compound & symmetry & functional & calculated bandgap [eV] \\
\hline
GeSeS & I212121, No. 24 & r2SCAN+rVV10 & 2.1 \\